Simulation summary

WSSe [P-3m1], sheet, 2 layers / r2SCAN / electron effective mass m*: 0.58 m_e